Calculations on α-ThSi2-type lanthanum disilicide [I4_1/amd] with Meep, on r2SCAN yield a dense L/S contrast of the mask of 93.1 % and a mask-induced best-focus difference between two pitches of 10.3 nm.